First-principles data

monoclinic GeSiO₄ (space group P2₁, no. 4) by r2SCAN (remark: without LO-TO splitting) → highest zone-center phonon 1161 cm⁻¹